First-principles data

Calculations on rhombohedral In3Al4P3As4 [R3m] with HSE12s yield a computed band gap of 1.6 eV. With r2SCAN meta-GGA, we obtain for orthorhombic ZnCd4SSe4 [Imm2] (remark: doubtful) a static permittivity of 10.